First-principles data

We ran rev-vdW-DF2//r²SCAN+rVV10 on the reaction Co* + DME(g) → Co(DME)* (DME = 1,2-dimethoxyethane) at the added Co atom (originally bonded to 4 Cl) on CoCl2(10-14) with one added CoCl2 unit (1.49 nm² cell) (remark: not checked against measurements) and found that its reaction energy ΔE for taking up the ligand is -1.51 eV.
We ran HSE06-D3(BJ)//r²SCAN+rVV10 on the reaction Sn(OH)3* + F* + H2O(g) → Sn(OH)4* + HF(g) at a top Sn atom (originally bonded to 6 F) on SnF4(001) slab (1.65 nm² cell) (remark: not checked against measurements; a state is an ion pair, not a neutral adsorbed molecule) and found that its reaction energy ΔE for taking up the ligand is -0.08 eV.